{"formula": "tetragonal Al₂Ag₂La", "sg": "I4/mmm, #139", "case": "uniaxially strained by +1% along [110]", "xc": "r2SCAN", "lowest optical phonon at the zone centre (negative if imaginary) [cm⁻¹]": 58.39}
{"formula": "trigonal CaSrPCl", "sg": "P3m1, #156", "xc": "PBEsol", "remark": "doubtful", "hole mass (harmonic mean over directions) [m_e]": 1.340}
{"formula": "monoclinic Sc₂SrBaS₆", "sg": "Cm, #8", "xc": "PBEsol", "lowest optical phonon at the zone centre (negative if imaginary) [cm⁻¹]": 72.12, "mean electronic relative permittivity": 6.593, "long-wavelength refractive index (mean over directions)": 2.568}
{"formula": "Mo3SnS7Te", "sg": "P3m1", "case": "+1% uniaxial strain along [1-100], other dimensions held", "xc": "optB88-vdW", "density of states within about 0.4 eV of the Fermi level [states/eV per atom]": 0.101}
{"formula": "Cd2Zr3O8", "sg": "C2/m", "xc": "PBEsol", "remark": "without LO-TO splitting", "highest zone-center phonon [cm-1]": 648}
{"formula": "tetragonal SnAu₂MgBa", "sg": "I-4m2, #119", "xc": "PBEsol", "density of states within about 0.2 eV of the Fermi level [states/eV per atom]": 0.534, "shear modulus (Hill average) [GPa]": 19.81, "Young's modulus (Hill average) [GPa]": 53.85, "elastic constant C11 [GPa]": 92.94, "elastic constant C12 [GPa]": 41.03, "elastic constant C13 [GPa]": 56.24}
{"formula": "Sr3CaS3O", "sg": "P4/mmm", "xc": "MACE-MPA-0 (machine-learned potential)", "shear modulus (Hill average) [GPa]": 36.34, "Young's modulus (Hill average) [GPa]": 88.85, "highest zone-centre vibration of the computed cell [cm⁻¹]": 246.3, "Poisson's ratio (Hill average)": 0.222, "longitudinal speed of sound in a polycrystal [km/s]": 5.400, "transverse speed of sound in a polycrystal [km/s]": 3.226}
{"formula": "tetragonal Ga₆AuLa", "sg": "P4/mmm, #123", "case": "-2% (100) biaxial strain", "xc": "r2SCAN+rVV10", "density of states within about 0.2 eV of the Fermi level [states/eV per atom]": 0.235}
{"formula": "tetragonal Pd₃Mo", "sg": "I4/mmm, #139", "xc": "SevenNet-0 (machine-learned potential)", "remark": "without LO-TO splitting", "highest zone-center phonon [cm-1]": 176}
{"formula": "orthorhombic AlGa₃N₂P₂", "sg": "Amm2, #38", "xc": "PBEsol", "formation energy [eV/atom]": -0.38}
{"formula": "Sb2SO6", "sg": "C2/c", "xc": "PBEsol", "shear modulus (Hill average) [GPa]": 20.07, "Young's modulus (Hill average) [GPa]": 50.76, "Poisson's ratio (Hill average)": 0.264, "longitudinal speed of sound in a polycrystal [km/s]": 3.500, "transverse speed of sound in a polycrystal [km/s]": 1.981}
{"formula": "orthorhombic InZn₂LaGe", "sg": "Imm2, #44", "xc": "rSCAN", "remark": "doubtful: it includes the strain energy of another functional's geometry", "formation energy [eV/atom]": -0.47}
{"formula": "monoclinic Au₂MgGeS₂Se₂", "sg": "C2, #5", "xc": "PBEsol", "transverse speed of sound in a polycrystal [km/s]": 1.333, "elastic Debye temperature [K]": 154.8}
{"formula": "Sc2P", "sg": "P4/nmm", "xc": "PBEsol", "theoretical band gap [eV]": 0.00}
{"formula": "rhombohedral BiAl₂LiO₆", "sg": "R3, #146", "xc": "PBEsol", "theoretical band gap [eV]": 1.15}
{"formula": "tetragonal Zn₆S₃Se₂Te", "sg": "P-4m2, #115", "xc": "r2SCAN", "volume [Å³/atom]": 22.0}
{"formula": "rhombohedral MnCaSi₂O₆", "sg": "R-3, #148", "case": "uniaxially strained by -3% along [11-20]", "xc": "LC-ωPBE", "theoretical band gap [eV]": 8.70}
{"formula": "trigonal Mn₂ZrO₆", "sg": "P-31m, #162", "xc": "r2SCAN", "remark": "not the ground state", "formation energy [eV/atom]": -2.59}
{"formula": "monoclinic Ag₄SrBa₃P₂As₂", "sg": "Cm, #8", "xc": "r2SCAN", "formation energy [eV/atom]": -0.91}
{"formula": "rhombohedral Zn₃Hg₄Se₂Te₅", "sg": "R3m, #160", "case": "+0.8% (11-20) biaxial strain", "xc": "Stillinger-Weber (force field)", "volume [Å³/atom]": 29.8}
{"formula": "monoclinic Al₄O₄I₃Br", "sg": "Cm, #8", "xc": "r2SCAN+D3(BJ)", "mean distance from the Al site to its 4 nearest neighbours [Å]": 1.931}
{"formula": "monoclinic HgCd₂ZnSe₄", "sg": "Cm, #8", "xc": "LDA", "shear modulus (Hill average) [GPa]": 17.83, "Young's modulus (Hill average) [GPa]": 48.54, "highest zone-centre vibration of the computed cell [cm⁻¹]": 209.0, "Poisson's ratio (Hill average)": 0.361, "longitudinal speed of sound in a polycrystal [km/s]": 3.581, "transverse speed of sound in a polycrystal [km/s]": 1.668}
{"formula": "tetragonal SnInRh₂", "sg": "P4/mmm, #123", "xc": "HSE06", "formation energy [eV/atom]": -0.59}
{"formula": "Cd4STe3", "sg": "P3m1", "xc": "optB88-vdW", "volume [Å³/atom]": 34.1}